{"formula": "m-HfO₂", "case": "complex formed by a substitutional carbon impurity at the oxygen site and a copper interstitial defect (C_O–Cuᵢ), lowest-energy configuration for each charge state", "xc": "r2SCAN", "remark": "not checked against measurements", "acceptor ionization energy (0/-) [eV]": 2.23, "rate of change with pressure of ET − EV for the (0/-1) level [meV/GPa]": 15, "pressure coefficient of EC − ε(0/-1) [meV/GPa]": -10}
{"formula": "4H-SiC", "case": "germanium interstitial defect (Geᵢ), ground-state configuration along the migration path", "xc": "HSE06", "remark": "a rival form or path lies close; not checked against measurements", "minimum principal component of the elastic dipole tensor for q = 0 (positive = expansive) [eV]": 17.9, "intermediate principal elastic dipole component, charge 0 (sign convention: positive = expansive) [eV]": 33.3, "largest eigenvalue of the defect force-dipole tensor at charge 0 (positive when the defect expands the lattice) [eV]": 57.4}